Simulation summary

crystal	case	functional	remark	transition level above valence band of 4H-SiC (+1/0) [eV]
boron substituting for carbon with added hydrogen close to the interface of SiO$_{2}$ with the (0001) and (000-1) faces of 4H-SiC	1.3 Å inside 4H-SiC from interface 1, SiO$_{2}$/4H-SiC on the (0001) Si face	r2SCAN	one site in one model; one charge is only metastable; its depth differs with its charge; the same calculation in HSE06 missed its lab check	-0.16